DFT results

bixbyite indium oxide, H interstitial, atoms exchanged with reservoirs of the pure elements | r²SCAN with HSE06 band edges (remark: a lower state may be missing; not checked against measurements) | formation energy with the Fermi level at midgap -1.28 eV | ground-state defect charge for EF − EV = Eg/2 1 e
the aqueous cleavage of the Nb-O bond of NbO(OH)2-ONbO(OH)2 (a cluster model of Nb2O5) by H3PO4, 3 further explicit waters, etchant at 1 mol/L, a path on which the metal first binds the new group | ωB97M-V/SMD//B3LYP-D4 (remark: this method missed its lab check; includes the metal's uptake of water; the metal may hold too few waters; forms with a further bridge, which can be much lower, were left out) | Gibbs free energy of association of the separated reactants into the reactant complex at 25 °C 9.5 kJ mol⁻¹ | Gibbs free energy change at 25 °C from the separated reactants to transition state 1 (Nb-O bond-forming step) 13.7 kJ mol⁻¹ | Gibbs free energy of the first intermediate (bond intact, new non-water ligand on the metal) relative to the separated reactants at 25 °C -6.4 kJ mol⁻¹ | second-intermediate free energy referenced to the free reactants (bond not yet broken, entering group other than water bonded to the metal, 25 °C) -47.1 kJ mol⁻¹ | Gibbs free energy of TS3 (2 H transfers) relative to the separated reactants at 25 °C -25.0 kJ mol⁻¹ | ΔG(separated reactants → Int3, 25 °C) with the bond unbroken and a new metal-bound group other than H₂O -30.0 kJ mol⁻¹
gas-phase ion-pair formation e⁻ + GaMe3(CO) → GaMe3⁻ + CO⁺ + e⁻ | CCSD(T)//ωB97X-D3(BJ) (remark: not checked against measurements) | thermochemical reaction threshold ΔE(0 K) 14.28 eV
reaction Ru(cymene)(tmm)* + O* → Ru(cymene)* + CH2C(CH2)CH2O* on Ru(0001) precovered with 7.5 O per nm², 1.59 nm² cell, cymene: p-cymene, tmm: trimethylenemethane | harmonic transition-state theory on rev-vdW-DF2 (remark: this method missed its lab check on clean surfaces' barriers; only an estimate, as no saddle converged; may be too fast, as any rise to the separated fragments isn't counted) | log10(kf/s⁻¹) at 200 °C, per site at unit coverages 5.4 | log10(kf/s⁻¹) at 300 °C, per site at unit coverages 6.7 | log10(kf/s⁻¹) at 400 °C, per site at unit coverages 7.6
the aqueous cleavage of the Si-N bond of SiF3-NHSiH3 (a cluster model of silicon nitride) by HF2⁻ with NH4⁺, 3 further explicit waters, etchant at 1 mol/L, its parts already together, associative path | ωB97M-V/SMD//B3LYP-D4 (remark: this method missed its lab check; the vibrations don't confirm a saddle) | electronic energy of the Si–F bond-forming first transition state with respect to the separated reactants -25.5 kJ mol⁻¹
(101) surface of α-cristobalite SiO2 with 4.9 Q³ silanols/nm², band of the bend of OH bonded to Si (mixed with the motion of the slab's own bonds; Si-O stretch of OH bonded to Si; 2 modes per cell) at the reacting site before the step O-H* + SiH2I2 → O-SiH2I* + HI, simulation cell of 1.6 nm² | r²SCAN+rVV10 (remark: such values missed their lab check in r2SCAN+rVV10) | intensity-weighted harmonic frequency ΣI_iω_i/ΣI_i 982 1/cm | harmonic wavenumber ν̃ of the deuterated analogue (D instead of H) 770 1/cm
rhodium in Fm-3m, cubic, substitutional Zr atom | PBEsol + defect scattering theory | residual resistivity per atomic percent in the dilute limit 2.65 μΩ cm per at.%
O⁺ fragment ion production via e⁻ + MnO2 → MnO + O⁺ + 2e⁻ in the gas phase | CCSD(T)//ωB97X-D3(BJ) (remark: not checked against measurements; some of this molecule's thresholds have a large triples correction; spin-contaminated) | thermochemical reaction threshold ΔE(0 K) 17.94 eV
TiAl in P4/mmm, O migration by the interstitial mechanism, in the fastest direction, nearly isotropic, under 1 bar of O2, as if the solution stayed dilute and no compound formed | r²SCAN+rVV10 + harmonic transition-state theory on rescaled r²SCAN geometries and vibrations (remark: not checked against measurements; run without spin, though r2SCAN would give the crystal moments; a lower path may have been missed; reaching this path from the most stable site may cost more; beyond the dilute limit, so only a formal value) | log10 P (permeability in atoms/m/s, T = 100 °C) 50.9 | log10 P (permeability in atoms/m/s, T = 400 °C) 36.3 | log10 P (permeability in atoms/m/s, T = 800 °C) 29.6
bromellite (beryllium oxide), Li on the Be site | DFT-HSE06 (remark: a lower state may be missing; not checked against measurements) | free-to-bound emission linewidth at 300 K (electron capture in charge state 0) 0.91 eV
alumina in R-3c, rhombohedral, α-Al2O3 structure type, shear plane (0001), shear direction [2-1-10], other σij = 0 | DFT-r2SCAN | shear stress (true) at 19.2% applied shear strain 19.2 GPa | shear stress (true) at 21% applied shear strain 0.95 GPa
Pb-doped polar orthorhombic HfO2 (Pca2₁) with Pb on 3.12% of cation sites and charge-compensating vacancies on 1.56% of O sites, all stresses relaxed to zero, one SQS model Hf31PbO63, homogeneous (not domain-wall) switching with polar and spacer layers swapped | r²SCAN+rVV10 (remark: not checked against measurements) | reaction energy of polarization switching, E_final − E_initial, without dopant rearrangement 26.1 meV per formula unit | Psp (half the switching charge along c) 50.8 μC cm⁻²
IrAl in Pm-3m, cubic, migration of the P interstitial | PBEsol + harmonic transition-state theory on rescaled r²SCAN geometries and vibrations (remark: not checked against measurements; the real crystal is probably full of vacancies, unlike this ideal one; the small cell strains the interstitial, raising its energy; the small cell strains the saddle, raising its energy; most of the impurity would be trapped at vacancies, so a measured diffusivity would be lower) | log₁₀ D (D in m²/s) at 100 °C -15.5 | log₁₀ D (D in m²/s) at 400 °C -11.7 | log₁₀ D (D in m²/s) at 800 °C -9.9 | diffusion activation energy Q (from the slope of the Arrhenius plot at 400 °C) 0.64 eV | log10 D0 (D0 in m²/s, T = 400 °C) -6.9
gas-phase reaction Rh(EtCp)(chd) → Rh(cyclo[CH2CHCHCHCHCH]) + cyclo[C(CH2CH3)CHCH2CHCH], chd: 1,3-cyclohexadiene | r²SCAN+rVV10//PBE0-D3(BJ) (remark: the same calculation in ωB97M-V missed its lab check on main-group barriers; the saddle lies below the separated products; a bond opens before this saddle, over an unknown barrier) | activation enthalpy at 298 K (one step) 260.3 kJ mol⁻¹
unpassivated Pt(111) surface, reaction Hf(NMe2)4 → Hf(NMe2)3* + NMe2* (dissociative adsorption), surface supercell of 1.07 nm² | rev-vdW-DF2//r²SCAN+rVV10 (remark: not checked against measurements; its electronic state is in doubt) | pre-reaction adsorption energy, negative when bound -3.49 eV | reaction energy with the separated reactants as the zero of energy, to the product -2.62 eV | E(product, best site found) − E(separated reactants) -3.07 eV
bare Pnma-NiSi(010) (shortest cell edge along b), Mo atom (bonded to 2 O and 2 Cl, and to 2 Si and 2 Ni of the surface) of intact adsorbed MoO2Cl2, at a coverage of 0.89/nm² | RPBE ΔSCF on r²SCAN+rVV10 geometries (remark: its lab check passed, but had no case like this; the thin slab distorts; the surface is metastable, as it has a lower form; its calibration, in a metal, may not carry over; less sure for a transition metal in a compound) | Mo 3d5/2 XPS peak position on a Fermi-referenced binding-energy scale calibrated with one measured line 228.72 eV
gas-phase ion-pair formation e⁻ + HfCl(OEt) → HfCl⁺ + OEt⁻ + e⁻ | CCSD(T)//ωB97X-D3(BJ) (remark: not checked against measurements; the spin-orbit correction may lower a closed shell slightly too much) | thermochemical reaction threshold ΔE(0 K) 10.88 eV
clean Si(100)-p(2×2) surface with asymmetric dimers, surface Si atom (bonded to 3 Si, and to C of the adsorbate; 0.4 Å below the adsorbate-free surface's top heavy atom) beside intact adsorbed CF3COOH, at a coverage of 0.85/nm² | HSE06 ΔSCF on r²SCAN+rVV10 geometries (remark: at best metastable, as a reacted form is lower) | Si 2p3/2 binding energy (referenced to the vacuum level of the adsorbate-free surface, calibrated to one measured line) 104.47 eV | silicon 2p3/2 core-electron binding energy shift (ΔCEBE) from the same level in the substrate 0.18 eV
amorphous In-Ga-Zn oxide (In:Ga:Zn = 2:1:3), Zn atom (bonded to 5 O at 1.99 to 2.20 Å), defect-free, quenched sample 2 | LAK on r²SCAN geometries (remark: such values missed their lab check; a learned potential made the glass) | nuclear quadrupole coupling constant C_Q of ⁶⁷Zn 16.9 MHz
monoclinic hafnium oxide, Te on the O site, 4-coordinate O site, mean O–Hf bond length 2.20 Å, spin-only moments 0 μB (charge +6) and 1 μB (charge +5) | DD-r²SCAN (remark: it has rearranged away from the named sites; one charge is never the lowest (negative U); an unsure charge correction; one vibration describes it poorly; the host also self-traps holes; such barriers missed their lab check, and real ones can be far lower) | hole capture barrier Eb (classical, CCD, initial charge state q = +5) 0.03 eV | Marcus-theory energy barrier to hole capture, initial charge +5 0.04 eV
an isolated pair of neutral Y and In atoms, lowest electronic state found, the interaction energy over the bare nuclei's repulsion | scalar-relativistic r²SCAN (remark: not checked against measurements) | ratio of the interatomic potential to the unscreened nuclear Coulomb repulsion at 0.7 Å 0.0244 | ratio of the interatomic potential to the unscreened nuclear Coulomb repulsion at 0.8 Å 0.0167 | ratio of the interatomic potential to the unscreened nuclear Coulomb repulsion at 0.9 Å 0.0115 | ratio of the interatomic potential to the unscreened nuclear Coulomb repulsion at 1 Å 0.00814 | ratio of the interatomic potential to the unscreened nuclear Coulomb repulsion at 1.1 Å 0.00589 | ratio of the interatomic potential to the unscreened nuclear Coulomb repulsion at 1.2 Å 0.00434
clean (100) facet of Cu, reaction H2 → H* + H*, supercell area of 1.01 nm² | RPBE//r²SCAN+rVV10 (remark: not checked against measurements) | ΔEr for forming the adsorbed products from the non-interacting reactants -0.10 eV
wurtzite AlN with 12.5% Mg and 12.5% Hf on the cation sublattice, zero external stress, random alloy modelled by one Al36Mg6Hf6N48 SQS | r²SCAN+rVV10 (remark: not checked against measurements) | a-axis lattice parameter 3.209 angstrom | c lattice parameter 4.998 angstrom
Ge-alloyed polar Pca2₁ Hf0.5Zr0.5O2 with Ge on 6.25% of cation sites, (111)-oriented film at -2% epitaxial strain, biaxial, one Hf15Zr15Ge2O64 special quasirandom structure, uniform switching in which polar layers become spacers and vice versa | DFT-PBEsol (remark: not checked against measurements) | ferroelectric switching barrier 19.6 meV per formula unit | reaction energy of polarization switching, E_final − E_initial, without dopant rearrangement -0.4 meV per formula unit | Psp (half the switching charge along c) 49.2 μC cm⁻²
Al(N(CH3)2) adsorbed on Al/Ni-terminated NiAl(110) precovered with 7.5 Cl per nm², A = 0.94 nm² | rev-vdW-DF2 | Bader charge on the adsorbate (net) 1.49 e | ΔWF on adsorption -0.16 eV | highest harmonic vibrational frequency of the adsorbate 3025 1/cm
solution-phase process SiF3(CH(SiH3)2) + H2O → SiF3(OH) + SiH3(CH2SiH3) (solvent: water), 1 M undissociated species in pure water, implicit solvent only | LC-ωPBE-D3(BJ)/SMD//B3LYP-D4 (remark: checked against only a few measurements) | ΔG_rxn at 25 °C -75.1 kJ mol⁻¹
fluorinated β-Ga2O3 (010) surface with an F coverage of 11.6 nm⁻², reaction Ga* + 3 F* + NH3(g) → Ga vacancy + GaF3(NH3)(g) at a top Ga atom (originally bonded to 3 F and 2 O), cell area 1.37 nm² | rev-vdW-DF2//r²SCAN+rVV10 (remark: not checked against measurements; the surface is metastable, as it has a lower form) | overall reaction energy per atom removed 2.44 eV
amorphous SiO2 with one OH group per six Si atoms (Si36O75H6 model), reaction Si-OH + H2 → Si-H + H2O of one molecule with one Si-OH bond, at one 1.62 Å bond selected for a low transition-state energy, attacked Si coordinated by 4 O, leaving O by 1 H and 1 Si, Si–O–H angle 118° | PBE0-D3(BJ) on r²SCAN+rVV10 geometries (remark: the same calculation in r2SCAN+rVV10 missed its lab check on reaction energies; the glass is a bond-switching model) | ΔE_rxn (vs. free molecule + empty glass, by-product removed to the gas phase, negative = favourable) 1.05 eV
amorphous SiCN:H dielectric whose H atomic fraction is 21% (represented by Si46N32C26H28), reaction Si-H + H2O → Si-OH + H2 of one molecule with one Si-H bond, single typical site, bond length 1.48 Å, target Si coordination: 1 H, 1 N, 2 C, leaving H coordination: 1 Si | transition-state theory on r²SCAN+rVV10 (remark: not checked against measurements; the glass is a bond-switching model; this glass's gap and easiest reactions may be those of defects; may be several orders of magnitude too high; no tunnelling or back reaction) | log10 rate coefficient (s⁻¹, molecule already at the bond, 25 °C) -16.0 | log10(r/s⁻¹) for the per-bond rate r at 25 °C and an equilibrium gas pressure of 1 bar -16.0
Gd-doped polar orthorhombic HfO2 (Pca2₁) with Gd on 12.5% of cation sites and charge-compensating vacancies on 3.12% of O sites, biaxially strained (+2%) (001) film, one Hf28Gd4O62 special quasi-random supercell, monodomain state, direction 1 the long axis and direction 3 the polar axis, with P measured from fluorite | DFT-PBEsol (remark: not checked against measurements) | piezoelectric charge constant d33,f of a clamped film, perpendicular to the film plane -11.13 pm/V
a-TiO2 with an OH site density of 4.1 sites/nm², reaction O-H* + HfCl4 → O-HfCl3* + HCl, 1.46 nm² slab cell, gas phase at 10 Pa | transition-state theory on r²SCAN+rVV10 (remark: this method missed its lab check on sticking probabilities; one patch of a glass that a learned potential made; with estimated vibrations) | Arrhenius activation energy at 250 °C, relative to the adsorbed state 0.52 eV | log10(ν / s⁻¹) of the reaction out of the adsorbed state at 250 °C 13.0 | lg(k/s⁻¹) for the reaction starting from the adsorbed state, 250 °C 8.0 | lg(k_rev/s⁻¹), T = 250 °C 11.2 | log10 of the reaction probability per surface collision at 250 °C 0.0
the gas-phase dissociative ionization e⁻ + SbH2Cl → SbH2⁺ + Cl + 2 e⁻ | r²SCAN-D4//ωB97X-D3(BJ) (remark: not checked against measurements) | thermochemical reaction threshold ΔE(0 K) 12.07 eV